compound & space group & system & theory & remark & calculated bandgap [eV] & measured \\
\hline
A-lanthana & - & - & HSE06@PBE & - & 5.66 & band gap = 6.0 eV (approximate) \\
MgPbCl$_2$Br$_2$ & Cm, No. 8 & on the lattice of MgCdCl2Br2 & PBE+D3(BJ) & - & 2.77 & - \\
Cs$_2$SnPbCl$_6$ & P4/mmm, No. 123 & - & r2SCAN & - & 1.38 & - \\
InGaAl2N4 & P3m1 & +2% uniaxial strain along [0001] & PBE0@PBE & - & 2.77 & - \\
Tl$_{12}$NFBr$_8$ & P4/m, No. 83 & +1.5% shear strain between [001] and [100] & PW91 & - & 1.03 & - \\
PbCu$_2$S$_2$ & I4/mmm, No. 139 & - & PBE0 & - & 1.60 & - \\
InCaNH₂ & P-6m2, hexagonal & at 2 gigapascals & PBE0 & - & 2.26 & - \\
Ge3Si & R3m & -2.25% biaxial strain in the (0001) plane & LDA & doubtful: the gap is so narrow that the bands may be crossed or inverted & 0.08 & - \\